Calculated properties

Crystal, Space group, Case, Functional, Result
PdLa2Ca(100) surface, "Pnma, orthorhombic", 11.1 Å film, r2SCAN+rVV10+SOC, computed band gap 0.00 eV
Pd2Sc3Ge4, "C2/m, monoclinic", "neutral H_i, 27-atom cell, from the pure elements", DFT (PBEsol), defect formation energy 0.18 eV
Mg2PN3, Cmc21, "In substituting for Mg, 1 in 16", BEEF-vdW, net spin moment of the cell 0.999 μB; largest spin moment on one atom 0.252 μB
Zr2Sn, Pnma, "(001) surface, 13.7 Å film", r2SCAN+SOC, density of states within about 0.2 eV of the Fermi level 0.863 states/eV per atom